Computed values

bare TiSi2 (001) substrate (C54 phase), surface Ti atom (bonded to 8 Si, and to Cl and Al of the adsorbate; 0.1 Å above the adsorbate-free surface's top heavy atom) beside intact adsorbed AlCl3, adsorbate coverage of 0.64 per nm²; r2SCAN+rVV10 (remark: the thin slab distorts; the surface is metastable, as it has a lower form; at best metastable, as a reacted form is lower; a bond of the surface opens); d_min(Ti–Si): 2.53 Å; largest bond length d(Ti–Si): 2.86 Å; d(Ti–Cl_ads): 2.56 Å; d(Ti–Al_ads): 3.03 Å